With DFT (PBEsol), we obtain for Al at the Si position (Al<sub>Si</sub>) in β-trisilicon tetranitride (8.33% Al) (remark: doubtful: the moment doesn't fit the electron count, so bands are partly filled on this k-mesh) a total spin moment per cell of 0.776 Bohr magnetons and a maximum local spin moment of 0.129 Bohr magnetons.

Calculations on a neutral Ge-site vacancy (V<sub>Ge</sub>) (site 2 of 6) in Ge<sub>6</sub>Si (space group C2/m) (42-atom cell) with DFT (PBE) (remark: doubtful: the moment doesn't fit the electron count, so bands are partly filled on this k-mesh) yield a total spin moment per cell of 0.510 Bohr magnetons and a maximum local spin moment of 0.069 Bohr magnetons.

With DFT (PBEsol), we obtain for a neutral S-on-Cu antisite (next to 2 O) in Cu8O3S (space group P-42m) (24-atom cell) a total spin moment per cell of 0.970 Bohr magnetons and a maximum local spin moment of 0.141 Bohr magnetons.

Calculations on a neutral Mo-site vacancy (V<sub>Mo</sub>) (next to 3 S and 3 Se) in MoWS<sub>2</sub>Se<sub>2</sub> (space group P3m1) (36-atom cell) with DFT (PBEsol) yield a total spin moment per cell of 0.004 Bohr magnetons and a maximum local spin moment of 0.002 Bohr magnetons.

Calculations on Sb at the S position (Sb<sub>S</sub>) (site 2 of 3) in Mg<sub>2</sub>Zn<sub>4</sub>S<sub>3</sub>Te<sub>3</sub> (space group P3m1) (1 in 9) with DFT (PBE) (remark: doubtful) yield a total spin moment per cell of 0.418 Bohr magnetons and a maximum local spin moment of 0.070 Bohr magnetons.

Calculations on Pb at the In position (Pb<sub>In</sub>) (site 2 of 3) in In<sub>3</sub>Al<sub>2</sub>N<sub>5</sub> (indium aluminum nitride) (space group R3m) (1 in 12) with r2SCAN+rVV10 (remark: doubtful: the moment doesn't fit the electron count, so bands are partly filled on this k-mesh) yield a total spin moment per cell of 0.778 Bohr magnetons and a maximum local spin moment of 0.211 Bohr magnetons.

With mBJ, we obtain for neutral F in an interstitial position (F<sub>i</sub>) in cassiterite (stannic oxide) (24-atom cell) a total spin moment per cell of 1 Bohr magnetons and a maximum local spin moment of 0.427 Bohr magnetons.

With DFT-LDA, we obtain for Sr substituting for K in RbKCl2 (space group P4/mmm) (1 in 8) (remark: doubtful: the moment doesn't fit the electron count, so bands are partly filled on this k-mesh) a total spin moment per cell of 0.737 Bohr magnetons and a maximum local spin moment of 0.010 Bohr magnetons.

With DFT (PBEsol), we obtain for Ta at the Ti position (Ta<sub>Ti</sub>) in tetragonal strontium titanium oxide (1 in 8) (remark: doubtful) a total spin moment per cell of 0.245 Bohr magnetons and a maximum local spin moment of 0.035 Bohr magnetons.

Calculations on Sb at the Si position (Sb<sub>Si</sub>) in SiSSe (space group P3m1) (1 in 9) with PBE+D3 (remark: doubtful) yield a total spin moment per cell of 0.476 Bohr magnetons and a maximum local spin moment of 0.050 Bohr magnetons.

With PBE+U, we obtain for Co at the Cr position (Co<sub>Cr</sub>) in spinel cadmium thiochromite (25% Co) a total spin moment per cell of 9 Bohr magnetons and a maximum local spin moment of 3.092 Bohr magnetons.

Calculations on K at the Sr position (K<sub>Sr</sub>) in strontium cerium oxide (space group P3m1) (1 in 6) with HSE06+D3(BJ) (remark: doubtful) yield a total spin moment per cell of 1 Bohr magnetons.

With r2SCAN meta-GGA, we obtain for Sb at the Se position (Sb<sub>Se</sub>) in Rb<sub>5</sub>CuSe<sub>3</sub> (rubidium copper selenide) (space group P31m) (1 in 9) a total spin moment per cell of 1 Bohr magnetons and a maximum local spin moment of 0.172 Bohr magnetons.

With DFT (PBE), we obtain for a neutral Si vacancy (site 7 of 15) in GeSi15 (space group Cm) (48-atom cell) (remark: doubtful: the moment doesn't fit the electron count, so bands are partly filled on this k-mesh) a total spin moment per cell of 1 Bohr magnetons and a maximum local spin moment of 0.651 Bohr magnetons.

Calculations on neutral H in an interstitial position (H<sub>i</sub>) in alpha-titanium nitride bromide (24-atom cell) with PBE+D3(BJ) (remark: doubtful) yield a total spin moment per cell of 0.000 Bohr magnetons and a maximum local spin moment of 0.000 Bohr magnetons.

Calculations on In at the Zn position (In<sub>Zn</sub>) in MgZnSiO<sub>4</sub> (space group I2<sub>1</sub>2<sub>1</sub>2<sub>1</sub>) (1 in 4) with PW91 (remark: doubtful: the k-mesh, or the interpolation on it, may be too coarse) yield a total spin moment per cell of 0.420 Bohr magnetons and a maximum local spin moment of 0.161 Bohr magnetons.